Calculated properties

gas-phase reaction LaCp2Cl → LaCp2 + Cl / a collision-limit estimate on ωB97M(2)//PBE0-D3(BJ) (remark: not checked against measurements) / log10 of an upper bound on the high-pressure rate constant in s⁻¹ (200 °C): -42.3 / log10 of an upper bound on the high-pressure rate constant in s⁻¹ (300 °C): -32.2 / log10 of an upper bound on the high-pressure rate constant in s⁻¹ (400 °C): -25.1
gas-phase reaction MoOF4 → MoOF3 + F / a collision-limit estimate on PBE0-D3(BJ) (remark: not checked against measurements) / log10 of an upper bound on the high-pressure rate constant in s⁻¹ (200 °C): -27.3 / log10 of an upper bound on the high-pressure rate constant in s⁻¹ (300 °C): -19.3 / log10 of an upper bound on the high-pressure rate constant in s⁻¹ (400 °C): -13.7
gas-phase reaction P(CF3)Cl2 → PCl2 + CF3 / a collision-limit estimate on PBE0-D3(BJ) (remark: not checked against measurements) / log10 of an upper bound on the high-pressure rate constant in s⁻¹ (200 °C): -8.0 / log10 of an upper bound on the high-pressure rate constant in s⁻¹ (300 °C): -3.3 / log10 of an upper bound on the high-pressure rate constant in s⁻¹ (400 °C): 0.0
gas-phase reaction GaMe(NMe2)2 → Ga(NMe2)2 + Me / a collision-limit estimate on ωB97M(2)//PBE0-D3(BJ) (remark: not checked against measurements) / log10 of an upper bound on the high-pressure rate constant in s⁻¹ (200 °C): -18.1 / log10 of an upper bound on the high-pressure rate constant in s⁻¹ (300 °C): -11.8 / log10 of an upper bound on the high-pressure rate constant in s⁻¹ (400 °C): -7.3
gas-phase reaction InF2 → InF + F / a collision-limit estimate on CCSD(T)//PBE0-D3(BJ) (remark: not checked against measurements) / log10 of an upper bound on the high-pressure rate constant in s⁻¹ (200 °C): -10.5 / log10 of an upper bound on the high-pressure rate constant in s⁻¹ (300 °C): -6.0 / log10 of an upper bound on the high-pressure rate constant in s⁻¹ (400 °C): -2.8
gas-phase reaction SeMeCl → SeMe + Cl / a collision-limit estimate on r²SCAN-D4//PBE0-D3(BJ) (remark: not checked against measurements) / log10 of an upper bound on the high-pressure rate constant in s⁻¹ (200 °C): -12.7 / log10 of an upper bound on the high-pressure rate constant in s⁻¹ (300 °C): -7.7 / log10 of an upper bound on the high-pressure rate constant in s⁻¹ (400 °C): -4.2
gas-phase reaction MoO2(Me-amd)2 → MoO2(Me-amd) + Me-amd, Me-amd: N,N'-dimethylacetamidinato / a collision-limit estimate on ωB97M(2)//PBE0-D3(BJ) (remark: not checked against measurements) / log10 of an upper bound on the high-pressure rate constant in s⁻¹ (200 °C): -12.1 / log10 of an upper bound on the high-pressure rate constant in s⁻¹ (300 °C): -6.3 / log10 of an upper bound on the high-pressure rate constant in s⁻¹ (400 °C): -2.3
gas-phase reaction Li(NH2) → Li + NH2 / a collision-limit estimate on ωB97M-V//PBE0-D3(BJ) (remark: not checked against measurements) / log10 of an upper bound on the high-pressure rate constant in s⁻¹ (200 °C): -18.2 / log10 of an upper bound on the high-pressure rate constant in s⁻¹ (300 °C): -12.3 / log10 of an upper bound on the high-pressure rate constant in s⁻¹ (400 °C): -8.1